Formula & Space group & Method & Transverse speed of sound in a polycrystal [km/s] & Elastic Debye temperature [K] \\
\hline
LiMgCl2Br & P21/m & rVV10 & 2.073 & 244.2 \\